Relaxed structures from a DFT study of these cases:
- interstitial N in Ni5Al3 (Cmmm)
- off-center N on Al's site in Ni5Al3 (Cmmm)
- the rearranged defect that began as N on Al's site in Ni5Al3 (Cmmm)
- interstitial N next to a vacancy of Ni in Ni5Al3 (Cmmm)
- off-center N on Ni's site in Ni5Al3 (Cmmm)

They can include metastable forms and reference structures, such as a clean host or a free molecule. Learned potentials proposed many of the starting structures, and made any amorphous part.

A periodic cell (Al72NNi119), relaxed in r2SCAN:
192
Lattice="0 -7.413 -11.1975 0 -7.413 11.1975 -13.1223 -7.413 0" pbc="T T T"
Al -9.912 -12.757 -9.358
Ni -11.28 -14.911 -9.258
Ni -8.059 -11.134 -9.341
Ni -5.095 -11.126 -9.336
Al -3.277 -9.486 -9.334
Ni -1.81 -7.414 -9.325
Ni -13.117 -14.83 -7.484
Ni -11.467 -12.966 -7.475
Ni -8.214 -12.969 -7.478
Ni -9.826 -11.103 -7.457
Al -6.571 -11.123 -7.476
Ni -3.284 -11.123 -7.465
Ni -4.924 -9.271 -7.47
Ni -1.645 -9.271 -7.461
Al -3.285 -7.414 -7.468
Al -9.821 -14.832 -7.449
Ni -11.312 -14.812 -5.613
Ni -8.36 -14.824 -5.596
Al -6.564 -13.183 -5.607
Al -9.833 -12.756 -5.603
Al -3.278 -12.76 -5.588
Ni -11.653 -11.131 -5.619
Ni -8.022 -11.118 -5.6
Ni -5.095 -11.121 -5.605
Ni -1.478 -11.122 -5.595
Al -9.834 -9.479 -5.6
Al -3.287 -9.477 -5.6
Al -6.556 -9.053 -5.598
Al -0.006 -9.046 -5.608
Ni -4.753 -7.409 -5.599
Ni -1.816 -7.408 -5.609
Al -0.006 -5.774 -5.614
Ni -11.477 -16.64 -3.776
Ni -11.481 -9.299 -3.765
Ni -8.192 -16.673 -3.733
Al -9.835 -14.815 -3.742
Ni -6.556 -14.825 -3.732
Ni -11.483 -12.974 -3.742
Ni -8.188 -12.972 -3.734
Ni -4.927 -12.971 -3.736
Ni -1.63 -12.974 -3.701
Ni -9.837 -11.127 -3.739
Al -6.558 -11.115 -3.735
Ni -3.279 -11.112 -3.732
Al -0.029 -11.104 -3.737
Ni -8.199 -9.27 -3.733
Ni -4.924 -9.26 -3.728
Ni -1.649 -9.252 -3.74
Ni -6.573 -7.408 -3.725
Al -3.285 -7.409 -3.736
Ni -0.004 -7.407 -3.74
Ni -4.924 -5.56 -3.73
Ni -1.645 -5.562 -3.738
Al -0.002 -3.716 -3.745
Ni -11.618 -18.417 -1.98
Al -13.024 -20.567 -1.889
Al -9.82 -16.862 -1.873
Al -13.118 -16.456 -1.868
Al -6.569 -16.475 -1.863
Ni -11.304 -14.816 -1.871
Ni -8.362 -14.817 -1.871
Ni -4.756 -14.838 -1.867
Al -6.548 -13.18 -1.86
Al -9.837 -12.756 -1.873
Al -3.296 -12.745 -1.886
Ni -11.657 -11.135 -1.875
Ni -8.021 -11.123 -1.868
Ni -5.102 -11.105 -1.871
Al -9.838 -9.501 -1.87
Al -3.276 -9.478 -1.863
Al -6.579 -9.037 -1.864
Ni -4.751 -7.412 -1.864
Ni -1.813 -7.416 -1.87
Al -6.577 -5.781 -1.859
Al -0.002 -5.778 -1.871
Al -3.283 -5.351 -1.865
Ni -1.469 -3.719 -1.873
Al -0.003 -1.666 -1.878
Ni -1.451 -11.098 -1.834
Ni -8.417 -7.406 -1.84
N -12.993 -20.464 0
Al -12.904 -18.572 0
Ni -9.899 -18.533 0
Ni -8.197 -16.678 0
Ni -4.935 -16.693 0
Ni -11.453 -16.641 0
Al -3.294 -14.853 0
Al -9.825 -14.811 0
Ni -6.55 -14.818 0
Ni -11.476 -12.976 0
Ni -8.199 -12.968 0
Ni -4.888 -12.97 0
Ni -1.772 -12.959 0
Ni -9.837 -11.126 0
Al -6.556 -11.117 0
Ni -3.313 -11.088 0
Ni -11.491 -9.308 0
Ni -8.208 -9.262 0
Ni -1.607 -9.292 0
Ni -4.941 -9.247 0
Ni -13.094 -7.47 0
Al -9.934 -7.412 0
Ni -6.581 -7.399 0
Al -3.269 -7.428 0
Ni 0 -7.407 0
Ni -8.262 -5.566 0
Ni -4.919 -5.566 0
Ni -1.646 -5.565 0
Al -6.577 -3.726 0
Ni -3.282 -3.708 0
Al -0.003 -3.727 0
Ni -1.625 -1.878 0
Ni -1.451 -11.098 1.834
Ni -8.417 -7.406 1.84
Al -13.024 -20.567 1.889
Al -9.82 -16.862 1.873
Al -13.118 -16.456 1.868
Al -6.569 -16.475 1.863
Ni -11.304 -14.816 1.871
Ni -8.362 -14.817 1.871
Ni -4.756 -14.838 1.867
Al -6.548 -13.18 1.86
Al -9.837 -12.756 1.873
Al -3.296 -12.745 1.886
Ni -11.657 -11.135 1.875
Ni -8.021 -11.123 1.868
Ni -5.102 -11.105 1.871
Al -9.838 -9.501 1.87
Al -3.276 -9.478 1.863
Al -6.579 -9.037 1.864
Ni -4.751 -7.412 1.864
Ni -1.813 -7.416 1.87
Al -6.577 -5.781 1.859
Al -0.002 -5.778 1.871
Al -3.283 -5.351 1.865
Ni -1.469 -3.719 1.873
Al -0.003 -1.666 1.878
Ni -11.618 -18.417 1.98
Ni -8.192 -16.673 3.733
Al -9.835 -14.815 3.742
Ni -6.556 -14.825 3.732
Ni -11.483 -12.974 3.742
Ni -8.188 -12.972 3.734
Ni -4.927 -12.971 3.736
Ni -1.63 -12.974 3.701
Ni -9.837 -11.127 3.739
Al -6.558 -11.115 3.735
Ni -3.279 -11.112 3.732
Al -0.029 -11.104 3.737
Ni -8.199 -9.27 3.733
Ni -4.924 -9.26 3.728
Ni -1.649 -9.252 3.74
Ni -6.573 -7.408 3.725
Al -3.285 -7.409 3.736
Ni -0.004 -7.407 3.74
Ni -4.924 -5.56 3.73
Ni -1.645 -5.562 3.738
Al -0.002 -3.716 3.745
Ni -11.477 -16.64 3.776
Ni -11.481 -9.299 3.765
Ni -11.312 -14.812 5.613
Ni -8.36 -14.824 5.596
Al -6.564 -13.183 5.607
Al -9.833 -12.756 5.603
Al -3.278 -12.76 5.588
Ni -11.653 -11.131 5.619
Ni -8.022 -11.118 5.6
Ni -5.095 -11.121 5.605
Ni -1.478 -11.122 5.595
Al -9.834 -9.479 5.6
Al -3.287 -9.477 5.6
Al -6.556 -9.053 5.598
Al -0.006 -9.046 5.608
Ni -4.753 -7.409 5.599
Ni -1.816 -7.408 5.609
Al -0.006 -5.774 5.614
Al -9.821 -14.832 7.449
Ni -13.117 -14.83 7.484
Ni -11.467 -12.966 7.475
Ni -8.214 -12.969 7.478
Ni -9.826 -11.103 7.457
Al -6.571 -11.123 7.476
Ni -3.284 -11.123 7.465
Ni -4.924 -9.271 7.47
Ni -1.645 -9.271 7.461
Al -3.285 -7.414 7.468
Ni -11.28 -14.911 9.258
Ni -8.059 -11.134 9.341
Ni -5.095 -11.126 9.336
Al -3.277 -9.486 9.334
Ni -1.81 -7.414 9.325
Al -9.912 -12.757 9.358

A periodic cell (Al72NNi119), relaxed in r2SCAN:
192
Lattice="0 -7.413 -11.1975 0 -7.413 11.1975 -13.1223 -7.413 0" pbc="T T T"
Ni -11.304 -14.886 -9.257
Al -9.894 -12.782 -9.32
Ni -8.071 -11.135 -9.344
Ni -5.095 -11.124 -9.342
Al -3.285 -9.477 -9.337
Ni -1.796 -7.409 -9.336
Ni -11.488 -12.975 -7.46
Ni -8.202 -12.973 -7.471
Ni -9.839 -11.117 -7.46
Al -6.569 -11.124 -7.482
Ni -3.292 -11.122 -7.468
Ni -4.928 -9.27 -7.474
Ni -1.653 -9.268 -7.47
Al -3.288 -7.413 -7.476
Ni -0.004 -7.424 -7.46
Al -9.822 -14.833 -7.447
Ni -11.317 -14.813 -5.61
Ni -8.348 -14.822 -5.6
Al -6.551 -13.184 -5.603
Al -9.834 -12.758 -5.605
Al -3.272 -12.764 -5.581
Ni -11.653 -11.132 -5.611
Ni -8.019 -11.121 -5.603
Ni -5.095 -11.124 -5.604
Ni -1.491 -11.116 -5.616
Al -9.833 -9.484 -5.604
Al -3.295 -9.478 -5.601
Al -6.557 -9.056 -5.599
Al -0.015 -9.047 -5.608
Ni -4.754 -7.411 -5.601
Ni -1.827 -7.411 -5.605
Al -0.013 -5.772 -5.602
Ni -11.481 -16.619 -3.791
Al -0.054 -11.108 -3.768
Ni -11.481 -9.311 -3.773
Ni -8.183 -16.671 -3.744
Al -9.829 -14.807 -3.749
Ni -6.549 -14.823 -3.729
Ni -11.482 -12.97 -3.74
Ni -8.183 -12.97 -3.736
Ni -4.918 -12.97 -3.725
Ni -1.599 -12.98 -3.692
Ni -9.832 -11.13 -3.74
Al -6.554 -11.113 -3.732
Ni -3.268 -11.124 -3.724
Ni -8.2 -9.267 -3.735
Ni -4.916 -9.269 -3.723
Ni -1.658 -9.254 -3.739
Ni -6.569 -7.413 -3.724
Al -3.293 -7.411 -3.733
Ni -0.013 -7.395 -3.746
Ni -4.924 -5.558 -3.727
Ni -1.658 -5.556 -3.733
Al -0.006 -3.715 -3.738
Ni -11.638 -18.297 -2.07
Al -9.793 -16.838 -1.887
Al -6.584 -16.482 -1.855
Ni -11.303 -14.803 -1.877
Ni -8.365 -14.812 -1.872
Ni -4.76 -14.832 -1.857
Al -6.552 -13.18 -1.861
Al -9.835 -12.751 -1.871
Al -3.27 -12.752 -1.859
Ni -11.658 -11.132 -1.87
Ni -8.017 -11.122 -1.867
Ni -5.087 -11.112 -1.863
Al -9.83 -9.511 -1.87
Al -3.256 -9.491 -1.857
Al -6.582 -9.036 -1.861
Al -0.022 -9.009 -1.883
Ni -4.746 -7.422 -1.858
Ni -1.825 -7.404 -1.872
Al -6.575 -5.791 -1.859
Al -0.006 -5.773 -1.87
Al -3.29 -5.348 -1.861
Ni -1.475 -3.71 -1.867
Al -0.008 -1.666 -1.867
Al -12.931 -20.592 -1.77
Ni -1.423 -11.14 -1.821
Ni -8.436 -7.399 -1.837
N -11.461 -19.643 -0.759
Al -12.921 -18.591 -0.01
Ni -10.012 -18.594 0.023
Ni -8.252 -16.721 0.009
Ni -4.924 -16.681 -0.005
Ni -11.48 -16.596 -0.008
Al -9.824 -14.805 0.001
Ni -6.579 -14.841 0
Al -3.263 -14.819 -0.005
Ni -11.48 -12.969 0.002
Ni -8.192 -12.966 0.001
Ni -4.917 -12.98 0.001
Ni -1.588 -12.97 -0.012
Ni -9.835 -11.128 0.004
Al -6.557 -11.112 0.002
Ni -3.271 -11.125 0
Ni -11.491 -9.305 0.006
Ni -8.212 -9.262 0.006
Ni -4.92 -9.267 -0.001
Ni -1.59 -9.296 -0.001
Ni -13.073 -7.436 0.022
Al -9.954 -7.418 0.013
Ni -6.571 -7.415 0.003
Al -3.264 -7.433 0.002
Ni -0.01 -7.39 0
Ni -8.249 -5.58 0.001
Ni -4.926 -5.569 0.001
Ni -1.652 -5.556 0.001
Al -6.58 -3.725 -0.003
Ni -3.289 -3.708 -0.001
Al -0.01 -3.718 0.003
Ni -1.642 -1.856 0.003
Ni -1.387 -11.143 1.809
Ni -8.409 -7.412 1.846
Al -13.069 -20.619 1.86
Al -9.865 -16.884 1.87
Al -13.106 -16.458 1.87
Al -6.57 -16.476 1.856
Ni -11.308 -14.802 1.874
Ni -8.372 -14.83 1.871
Ni -4.752 -14.829 1.853
Al -6.558 -13.188 1.861
Al -9.833 -12.756 1.873
Al -3.259 -12.75 1.857
Ni -11.655 -11.131 1.872
Ni -8.021 -11.119 1.87
Ni -5.087 -11.119 1.865
Al -9.843 -9.494 1.874
Al -3.251 -9.502 1.856
Al -13.12 -9.069 1.877
Al -6.568 -9.044 1.864
Ni -4.742 -7.421 1.861
Ni -1.809 -7.421 1.869
Al -6.573 -5.784 1.859
Al -0.008 -5.771 1.871
Al -3.284 -5.352 1.861
Ni -1.477 -3.706 1.87
Ni -11.674 -18.473 2.004
Ni -8.199 -16.682 3.725
Al -9.838 -14.823 3.737
Ni -6.557 -14.827 3.73
Ni -11.483 -12.969 3.739
Ni -8.189 -12.973 3.732
Ni -4.918 -12.972 3.726
Ni -1.64 -12.984 3.726
Ni -9.834 -11.123 3.737
Al -6.549 -11.119 3.73
Ni -3.263 -11.123 3.725
Ni -8.193 -9.268 3.731
Ni -4.909 -9.268 3.724
Ni -1.642 -9.26 3.732
Ni -6.559 -7.413 3.726
Al -3.282 -7.415 3.733
Ni -0.005 -7.408 3.736
Ni -4.919 -5.561 3.728
Ni -1.652 -5.559 3.732
Al -0.004 -3.71 3.737
Ni -11.485 -16.652 3.776
Al -0.048 -11.116 3.764
Ni -11.479 -9.29 3.763
Ni -11.313 -14.822 5.595
Ni -8.364 -14.827 5.596
Al -6.564 -13.184 5.607
Al -9.828 -12.756 5.591
Al -3.288 -12.76 5.594
Ni -11.65 -11.12 5.601
Ni -8.014 -11.116 5.591
Ni -5.094 -11.121 5.605
Ni -1.491 -11.117 5.615
Al -9.828 -9.477 5.598
Al -3.287 -9.475 5.604
Al -6.544 -9.053 5.594
Al -0.009 -9.044 5.612
Ni -4.739 -7.41 5.607
Ni -1.817 -7.411 5.61
Al -0.014 -5.776 5.593
Al -9.839 -14.831 7.445
Ni -11.487 -12.961 7.408
Ni -9.821 -11.109 7.444
Ni -13.103 -14.823 7.485
Ni -8.221 -12.975 7.479
Al -6.575 -11.126 7.478
Ni -3.29 -11.114 7.472
Ni -4.925 -9.266 7.479
Ni -1.641 -9.259 7.474
Al -3.27 -7.407 7.488
Ni -11.289 -14.972 9.26
Al -9.955 -12.794 9.347
Ni -8.078 -11.16 9.34
Ni -5.098 -11.12 9.339
Al -3.272 -9.47 9.338
Ni -1.751 -7.379 9.348

A periodic cell (Al72NNi119), relaxed in r2SCAN:
192
Lattice="0 -7.413 -11.1975 0 -7.413 11.1975 -13.1223 -7.413 0" pbc="T T T"
Al -9.834 -12.721 -9.361
Ni -1.767 -7.413 -9.355
Ni -8.025 -11.106 -9.334
Ni -5.09 -11.118 -9.337
Al -3.272 -9.471 -9.336
N -11.687 -14.826 -8.306
Al -9.858 -14.826 -7.569
Ni -8.228 -12.982 -7.492
Ni -9.867 -11.14 -7.462
Al -6.561 -11.125 -7.471
Ni -3.276 -11.113 -7.47
Ni -4.919 -9.262 -7.469
Ni -1.621 -9.268 -7.484
Al -3.253 -7.413 -7.475
Ni -11.507 -13.014 -7.375
Ni -0.093 -7.413 -7.27
Ni -8.405 -14.826 -5.639
Al -6.57 -13.195 -5.615
Al -9.83 -12.768 -5.588
Al -3.285 -12.758 -5.607
Ni -11.656 -11.128 -5.585
Ni -8.028 -11.126 -5.608
Ni -5.097 -11.119 -5.606
Ni -1.473 -11.122 -5.603
Al -9.842 -9.486 -5.604
Al -3.281 -9.482 -5.603
Al -6.561 -9.05 -5.604
Ni -4.74 -7.413 -5.607
Ni -1.866 -7.413 -5.557
Ni -11.298 -14.826 -5.522
Al -0.042 -9.072 -5.528
Al -0.042 -5.754 -5.528
Ni -11.477 -16.667 -3.724
Ni -8.191 -16.68 -3.736
Al -9.807 -14.826 -3.717
Ni -6.567 -14.826 -3.741
Ni -11.477 -12.985 -3.724
Ni -8.191 -12.972 -3.736
Ni -4.926 -12.975 -3.738
Ni -1.647 -12.974 -3.74
Ni -9.837 -11.126 -3.737
Al -6.559 -11.12 -3.737
Ni -3.29 -11.125 -3.732
Al -0.013 -11.119 -3.73
Ni -11.477 -9.27 -3.743
Ni -8.2 -9.268 -3.737
Ni -4.93 -9.271 -3.728
Ni -1.671 -9.269 -3.707
Ni -6.567 -7.413 -3.73
Al -3.315 -7.413 -3.711
Ni -0.02 -7.413 -3.71
Ni -4.93 -5.555 -3.728
Ni -1.671 -5.557 -3.707
Al -0.013 -3.707 -3.73
Al -13.119 -20.584 -1.893
Ni -11.649 -18.497 -1.896
Al -9.829 -16.883 -1.868
Al -6.558 -16.467 -1.867
Ni -11.309 -14.826 -1.865
Ni -8.36 -14.826 -1.852
Ni -4.749 -14.826 -1.869
Al -6.558 -13.185 -1.867
Al -9.829 -12.769 -1.868
Al -3.272 -12.766 -1.859
Ni -11.649 -11.155 -1.896
Ni -8.028 -11.116 -1.871
Ni -5.095 -11.125 -1.863
Ni -1.475 -11.122 -1.862
Al -9.839 -9.479 -1.882
Al -3.291 -9.487 -1.854
Al -13.119 -9.068 -1.893
Al -0.006 -9.051 -1.864
Al -6.573 -9.047 -1.859
Ni -1.823 -7.413 -1.859
Al -6.573 -5.779 -1.859
Al -0.006 -5.776 -1.864
Al -3.291 -5.339 -1.854
Ni -1.475 -3.704 -1.862
Ni -8.408 -7.413 -1.819
Ni -4.757 -7.413 -1.849
Ni -11.469 -20.31 -0.076
Ni -11.469 -9.342 -0.076
Ni -9.83 -18.511 -0.022
Ni -11.487 -16.681 -0.003
Ni -8.192 -16.672 0.005
Ni -4.925 -16.68 0
Al -9.847 -14.826 0.005
Ni -6.551 -14.826 0.002
Al -3.272 -14.826 -0.006
Ni -11.487 -12.971 -0.003
Ni -8.192 -12.98 0.005
Ni -4.925 -12.972 0
Ni -1.597 -12.995 0.012
Ni -9.83 -11.141 -0.022
Al -6.572 -11.11 -0.002
Ni -3.265 -11.138 0.005
Al -0.004 -11.125 -0.005
Ni -4.909 -9.273 0.006
Ni -1.638 -9.27 0.002
Ni -8.232 -9.245 -0.003
Ni -6.544 -7.413 0.001
Al -3.279 -7.413 0.011
Ni 0 -7.413 0.005
Ni -8.232 -5.581 -0.003
Ni -4.909 -5.553 0.006
Ni -1.638 -5.556 0.002
Al -6.572 -3.717 -0.002
Ni -3.265 -3.688 0.005
Al -0.004 -3.701 -0.005
Ni -1.597 -1.831 0.012
Al -10.019 -7.413 0.096
Al -12.911 -20.777 1.841
Al -9.834 -9.518 1.836
Al -12.911 -8.876 1.841
Ni -8.363 -7.413 1.813
Ni -11.664 -18.571 1.856
Al -9.857 -16.904 1.866
Al -13.121 -16.483 1.866
Al -6.557 -16.462 1.868
Ni -11.318 -14.826 1.866
Ni -8.376 -14.826 1.867
Ni -4.737 -14.826 1.866
Al -13.121 -13.169 1.866
Al -6.557 -13.19 1.868
Al -3.272 -12.768 1.861
Al -9.857 -12.748 1.866
Ni -1.448 -11.153 1.867
Ni -11.664 -11.081 1.856
Ni -8.025 -11.133 1.863
Ni -5.09 -11.121 1.861
Al -3.26 -9.494 1.867
Al -6.56 -9.059 1.857
Ni -4.747 -7.413 1.871
Ni -1.799 -7.413 1.866
Al -6.56 -5.767 1.857
Al -3.26 -5.332 1.867
Ni -1.448 -3.673 1.867
Al -13.107 -18.558 3.729
Ni -11.489 -16.683 3.73
Ni -8.212 -16.69 3.728
Al -9.847 -14.826 3.729
Ni -6.568 -14.826 3.73
Ni -11.489 -12.969 3.73
Ni -8.212 -12.962 3.728
Ni -4.919 -12.977 3.728
Ni -1.621 -12.971 3.714
Al -13.107 -11.094 3.729
Ni -9.867 -11.099 3.735
Al -6.561 -11.114 3.727
Ni -3.276 -11.126 3.727
Ni -8.228 -9.257 3.705
Ni -4.916 -9.266 3.723
Ni -1.629 -9.277 3.732
Ni -6.561 -7.413 3.714
Al -3.268 -7.413 3.726
Ni 0 -7.413 3.73
Ni -4.916 -5.56 3.723
Ni -1.629 -5.549 3.732
Ni -11.507 -9.225 3.823
Al -13.121 -16.47 5.596
Ni -11.309 -14.826 5.599
Ni -8.375 -14.826 5.591
Al -13.121 -13.182 5.596
Al -6.561 -13.189 5.594
Al -9.842 -12.753 5.593
Al -3.281 -12.757 5.595
Ni -11.656 -11.111 5.612
Ni -8.028 -11.113 5.59
Ni -5.097 -11.12 5.591
Ni -1.473 -11.117 5.595
Al -9.83 -9.471 5.609
Al -3.285 -9.481 5.591
Al -6.57 -9.044 5.583
Ni -4.75 -7.413 5.587
Ni -1.811 -7.413 5.596
Al -9.826 -14.826 7.462
Ni -11.477 -12.969 7.454
Ni -8.2 -12.971 7.461
Ni -9.837 -11.113 7.461
Al -6.559 -11.119 7.46
Ni -3.29 -11.114 7.466
Ni -4.926 -9.264 7.46
Ni -1.647 -9.265 7.457
Al -3.29 -7.413 7.456
Ni -0.001 -7.413 7.456
Ni -11.307 -14.826 9.306
Al -9.839 -12.76 9.316
Ni -8.028 -11.123 9.327
Ni -5.095 -11.114 9.334
Al -3.272 -9.473 9.339
Ni -1.815 -7.413 9.307
Ni -13.074 -14.826 11.117

A periodic cell (Al72NNi119), relaxed in r2SCAN:
192
Lattice="0 -7.413 -11.1975 0 -7.413 11.1975 -13.1223 -7.413 0" pbc="T T T"
Al -9.935 -12.839 -9.331
Ni -8.066 -11.166 -9.331
Ni -5.076 -11.097 -9.331
Al -3.259 -9.464 -9.331
Ni -1.733 -7.413 -9.331
Al -10.035 -14.826 -7.485
Ni -8.198 -13.002 -7.478
Ni -9.839 -11.144 -7.474
Al -6.574 -11.121 -7.47
Ni -3.263 -11.102 -7.469
Ni -4.925 -9.261 -7.473
Ni -1.597 -9.258 -7.482
Al -3.258 -7.413 -7.478
Ni -13.093 -14.826 -7.434
Ni -11.546 -12.882 -7.366
Ni -8.396 -14.826 -5.671
Ni -11.347 -14.826 -5.577
Al -6.562 -13.194 -5.607
Al -9.84 -12.755 -5.607
Al -3.286 -12.755 -5.597
Ni -11.658 -11.076 -5.561
Ni -8.022 -11.119 -5.593
Ni -5.096 -11.113 -5.606
Ni -1.476 -11.128 -5.596
Al -9.832 -9.484 -5.597
Al -3.274 -9.476 -5.612
Al -6.567 -9.05 -5.599
Al -0.024 -9.066 -5.572
Ni -4.749 -7.413 -5.611
Ni -1.824 -7.413 -5.589
Al -0.024 -5.76 -5.572
Al -9.82 -14.826 -3.753
Ni -11.476 -16.667 -3.745
Ni -8.201 -16.678 -3.747
Ni -6.569 -14.826 -3.736
Ni -11.476 -12.985 -3.745
Ni -8.201 -12.974 -3.747
Ni -4.923 -12.974 -3.728
Ni -1.657 -12.972 -3.736
Ni -9.839 -11.12 -3.732
Al -6.554 -11.12 -3.732
Ni -3.291 -11.12 -3.732
Al -0.013 -11.12 -3.732
Ni -11.476 -9.254 -3.72
Ni -8.201 -9.265 -3.718
Ni -4.923 -9.265 -3.737
Ni -1.657 -9.267 -3.729
Ni -6.569 -7.413 -3.729
Al -3.288 -7.413 -3.737
Ni -0.016 -7.413 -3.726
Ni -4.923 -5.561 -3.737
Ni -1.657 -5.559 -3.729
Al -0.013 -3.707 -3.732
Ni -11.658 -18.489 -1.904
Al -9.832 -16.897 -1.868
Al -6.567 -16.463 -1.866
Ni -11.297 -14.826 -1.878
Ni -8.378 -14.826 -1.869
Ni -4.749 -14.826 -1.854
Al -6.567 -13.189 -1.866
Al -0.024 -13.173 -1.893
Al -9.832 -12.755 -1.868
Al -3.274 -12.763 -1.853
Ni -11.658 -11.163 -1.904
Ni -8.022 -11.12 -1.872
Ni -5.096 -11.126 -1.859
Ni -1.476 -11.112 -1.869
Al -9.84 -9.484 -1.858
Al -3.286 -9.484 -1.868
Al -6.562 -9.045 -1.858
Al 0 -9.042 -1.873
Ni -4.742 -7.413 -1.874
Ni -1.823 -7.413 -1.866
Al -6.562 -5.781 -1.858
Al 0 -5.784 -1.873
Al -3.286 -5.342 -1.868
Ni -1.476 -3.715 -1.869
Al -0.024 -1.653 -1.893
Ni -8.396 -7.413 -1.794
Ni -11.546 -20.295 -0.099
Ni -11.546 -9.357 -0.099
Ni -9.839 -18.557 0.009
Al -6.574 -18.534 0.005
Ni -11.471 -16.682 -0.002
Ni -8.208 -16.686 0.003
Ni -4.925 -16.674 0.008
Ni -13.114 -14.826 -0.001
Al -9.841 -14.826 -0.001
Ni -6.568 -14.826 0.003
Al -3.258 -14.826 0.013
Ni -11.471 -12.97 -0.002
Ni -8.208 -12.966 0.003
Ni -4.925 -12.978 0.008
Ni -1.597 -12.981 0.017
Ni -9.839 -11.095 0.009
Al -6.574 -11.118 0.005
Ni -3.263 -11.137 0.004
Al -0.014 -11.091 -0.008
Ni -4.898 -9.287 -0.005
Ni -1.647 -9.257 -0.002
Ni -8.198 -9.237 0.013
Al -10.035 -7.413 0.02
Ni -6.495 -7.413 -0.003
Al -3.289 -7.413 0
Ni -8.198 -5.589 0.013
Ni -1.647 -5.569 -0.002
Ni -4.898 -5.539 -0.005
Ni -3.263 -3.689 0.004
Al -0.014 -3.735 -0.008
Ni -1.597 -1.845 0.017
Al -12.995 -20.659 1.866
Ni -11.657 -18.552 1.866
Al -9.845 -16.899 1.866
Al -13.117 -16.466 1.866
Al -6.578 -16.475 1.866
Ni -11.307 -14.826 1.866
Ni -8.377 -14.826 1.866
Ni -4.759 -14.826 1.866
Al -13.117 -13.186 1.866
Al -6.578 -13.177 1.866
Al -9.845 -12.753 1.866
Al -3.259 -12.775 1.866
Ni -11.657 -11.1 1.866
Ni -8.066 -11.073 1.866
Ni -5.076 -11.142 1.866
Ni -1.459 -11.126 1.866
Al -3.271 -9.488 1.866
Al -9.935 -9.4 1.866
Al -6.498 -9.095 1.866
Al -12.995 -8.993 1.866
N -10.054 -7.413 1.866
Ni -8.14 -7.413 1.866
Ni -4.732 -7.413 1.866
Ni -1.805 -7.413 1.866
Al -6.498 -5.731 1.866
Al -3.271 -5.338 1.866
Ni -1.459 -3.7 1.866
Ni -11.471 -16.682 3.735
Ni -8.208 -16.686 3.729
Ni -13.114 -14.826 3.734
Al -9.841 -14.826 3.734
Ni -6.568 -14.826 3.729
Ni -11.471 -12.97 3.735
Ni -8.208 -12.966 3.729
Ni -4.925 -12.978 3.724
Ni -1.597 -12.981 3.716
Ni -9.839 -11.095 3.723
Al -6.574 -11.118 3.727
Ni -3.263 -11.137 3.729
Al -0.014 -11.091 3.741
Ni -4.898 -9.287 3.737
Ni -1.647 -9.257 3.734
Ni -8.198 -9.237 3.719
Ni -6.495 -7.413 3.735
Al -3.289 -7.413 3.732
Ni -1.647 -5.569 3.734
Ni -4.898 -5.539 3.737
Al -0.014 -3.735 3.741
Ni -11.546 -9.357 3.831
Ni -11.297 -14.826 5.611
Ni -8.378 -14.826 5.602
Al -6.567 -13.189 5.598
Al -9.832 -12.755 5.6
Al -3.274 -12.763 5.585
Ni -11.658 -11.163 5.636
Ni -8.022 -11.12 5.605
Ni -5.096 -11.126 5.592
Ni -1.476 -11.112 5.602
Al -9.84 -9.484 5.59
Al -3.286 -9.484 5.6
Al -6.562 -9.045 5.591
Al 0 -9.042 5.605
Ni -4.742 -7.413 5.606
Ni -1.823 -7.413 5.598
Al 0 -5.784 5.605
Al -9.82 -14.826 7.485
Ni -11.476 -12.985 7.478
Ni -8.201 -12.974 7.48
Ni -9.839 -11.12 7.465
Al -6.554 -11.12 7.465
Ni -3.291 -11.12 7.465
Ni -4.923 -9.265 7.469
Ni -1.657 -9.267 7.462
Al -3.288 -7.413 7.47
Ni -0.016 -7.413 7.458
Ni -11.347 -14.826 9.309
Al -9.84 -12.755 9.34
Ni -8.022 -11.119 9.325
Ni -5.096 -11.113 9.338
Al -3.274 -9.476 9.345
Ni -1.824 -7.413 9.322
Ni -13.093 -14.826 11.167
